Simulation summary

When SbSe5W3 (Cm) is calculated with r²SCAN+rVV10, the density is 9.43 g/cm³, the energy above competing phases is 141 meV/atom, the cohesive energy is 4.98 eV/atom and the states at Fermi level is 0.39 per eV per atom.
We ran RPBE on a (021)-oriented surface of C4Hf3U (Cmmm) and found that its adsorption energy of whole N2 in RPBE is -0.13 eV.
When the (10-10) surface of Pa2ZrN3 (P63/mmc) is calculated with DFT-r2SCAN, the adsorption energy of whole N2 in r2SCAN is -3.89 eV.
We ran r²SCAN+rVV10 on GeSb7Te4 (P-3m1) and found that its net moment is 0.00 μB per atom.